Calculated properties

trigonal Mo1 O2 Si1 (P3m1, #156) by rev-vdW-DF2 -> V/N 11.5 A^3/atom
orthorhombic Hf3 O1 Si1 (Cmcm, #63) by v2-sregTM -> N(E) within ~0.2 eV of EF 0.287 states/eV per atom
monoclinic Cl2 H4 Mn1 O2 (C2/m, #12), uniaxial strain ∥ [001]: -1.5% by DFT-PBEsol (remark: not the ground state) -> harmonic mean of the directional hole effective masses 1.809 mₑ, maximum local spin moment 4.453 μB, elastic strain energy 0.393 meV/atom, uniaxial stress σ (positive in tension) -0.502 GPa
triclinic Al1 B1 In1 Sb3 (P1, #1), ordered Cm structure with 71% unlike-atom pairs by DFT-PBEsol -> a-axis lattice constant 4.150 Å, length of lattice vector b 6.073 Å, c-axis lattice parameter 7.303 Å, mass density 5.403 g cm⁻³, mean nearest-neighbour (NN) spacing 2.442 Å
monoclinic Al3 In1 S1 Te5 (Cm, #8) by rVV10 (remark: doubtful) -> conduction-band effective mass 0.31 mₑ
trigonal Al4 As5 In2 Sb1 (P3m1, #156) by hybrid DFT (HSE06) -> calculated direct band gap 1.147 eV
rhombohedral Cu2 I6 La1 Na1 (R3̄, #148) by vdW-DF-C09 (remark: doubtful: it relaxed to a cell whose proportions differ from the given one's by over 8%) -> conduction-band effective mass 0.92 mₑ
tetragonal Co3 Ni1 (I4/mmm, #139), at 2 GPa by DFT (r2SCAN) -> net spin moment 1.54 Bohr magnetons per atom
monoclinic Pt5 Y1 (Cm, #8) by DFT-PBEsol -> N(E) within ~0.4 eV of EF 0.858 states/eV per atom
In2Al2NP3 (P3m1), on the lattice of Ga2Al2NP3 by hybrid DFT (HSE06) -> calculated band gap Eg 0.28 eV
monoclinic C₁₂H₂₀CoN₂O₁₂ (C2/m, #12) by rVV10 -> net spin moment 0.06 Bohr magnetons per atom
trigonal Cr2 In1 O8 Sc1 (P3̄m1, #164) by DFT-PBEsol -> V/N 15.8 A^3/atom
trigonal Ga1 Nb6 Pd1 (P3̄, #147) by MACE-MPA-0 (machine-learned potential) -> bulk modulus K 148 GPa
hexagonal Ga1 In1 S3 (P6₁, #169) by DFT (r2SCAN) -> conduction-band effective mass 0.25 mₑ
rhombohedral Gd6 O12 Ta1 (R3̄, #148) by DFT-PBEsol -> heat of formation -3.43 eV atom⁻¹
In4HgS3 (P2/c) by DFT-PBEsol -> heat of formation -0.35 eV atom⁻¹
MgAl2SnO6 (P-3m1) by DFT (LDA) (remark: doubtful: it includes the strain energy of another functional's geometry) -> heat of formation -2.73 eV atom⁻¹
monoclinic Al1 F1 N1 (C2/m, #12) by rVV10 (remark: doubtful) -> conduction-band effective mass 0.67 mₑ
rhombohedral Cs1 F6 In2 K1 (R3, #146) by CHGNet 0.3.0+D3(BJ) (machine-learned potential) -> V/N 19.8 A^3/atom
orthorhombic Fe1 Ga2 Hf1 (Cmcm, #63) by hybrid DFT (HSE06) -> N(E) within ~0.2 eV of EF 0.280 states/eV per atom, spin polarisation of the electronic states near the Fermi level 13.97 %, maximum local spin moment 2.770 μB
wurtzite GeC, biaxially strained by -2.25% in the (0001) plane by DFT-PBEsol -> lowest zone-centre optic mode frequency (negative when imaginary) 152.6 1/cm, direction-averaged optical dielectric constant 7.767, isotropically averaged refractive index n(λ → ∞) 2.787, extraordinary minus ordinary refractive index 0.124
trigonal Mg4 Pb1 (P3̄m1, #164) by hybrid DFT (HSE06) -> calculated band gap Eg 0.00 eV
monoclinic As1 In4 Sb3 (Pc, #7) by DFT-PBEsol -> heat of formation -0.09 eV atom⁻¹
ZrTa3C4 (Pm-3m), on the lattice of Ta3MoC4 by MS2 -> calculated band gap Eg 0.00 eV